Calculated properties

CoB [Pnma] by GGA-PBEsol (remark: doubtful) -> density of states within about 0.2 eV of the Fermi level 0.192 states/eV per atom
B2 MgAg [Pm-3m], at 4 GPa by r²SCAN+rVV10 -> density of states within about 0.2 eV of the Fermi level 0.253 states/eV per atom, mean Fermi velocity 13.93 10⁵ m/s
tetragonal Al2O2Te [I4/mmm] by r²SCAN -> density of states within about 0.2 eV of the Fermi level 0.250 states/eV per atom
orthorhombic ZrTa2WC4 [Cmmm], (010)-plane biaxial strain: +3% by GGA-PBE -> density of states within about 0.2 eV of the Fermi level 0.337 states/eV per atom, energy relative to the unstrained cell 44.44 meV/atom, mean in-plane stress, positive in tension 19.62 GPa
ThCr2Si2-type BaRh2As2 [I4/mmm], -1% strain applied along the [100] axis by r²SCAN -> density of states within about 0.2 eV of the Fermi level 0.633 states/eV per atom, energy relative to the unstrained cell 0.752 meV/atom, uniaxial stress, positive in tension -1.177 GPa
orthorhombic AuO2 [Cmcm] by optB86b-vdW -> density of states within about 0.2 eV of the Fermi level 0.774 states/eV per atom
monoclinic TaNbN [Cm], (001)-plane biaxial strain: +1.6% by GGA-PBEsol -> density of states within about 0.2 eV of the Fermi level 0.387 states/eV per atom, energy relative to the unstrained cell 8.738 meV/atom, mean in-plane stress, positive in tension 7.020 GPa
1T-PtSe2, biaxially strained by +3% in the (0001) plane, cell otherwise fixed by DFT-LDA -> density of states within about 0.2 eV of the Fermi level 0.259 states/eV per atom, energy relative to the unstrained cell 27.83 meV/atom, mean in-plane stress, positive in tension 7.224 GPa
Cu2AsBr [P3m1] by WC -> density of states within about 0.2 eV of the Fermi level 0.327 states/eV per atom, mean Fermi velocity 5.350 10⁵ m/s
MnP-type NiSi [Pnma], +4.5% shear strain between [010] and [100] by WC -> density of states within about 0.2 eV of the Fermi level 0.256 states/eV per atom
monoclinic NbPdCo2Si4 [Pm], pressure: 8 GPa by r²SCAN -> density of states within about 0.2 eV of the Fermi level 0.417 states/eV per atom
tetragonal CdSnS2 [P4mm], pressure: 0.5 GPa by RPBE (remark: doubtful) -> density of states within about 0.2 eV of the Fermi level 0.121 states/eV per atom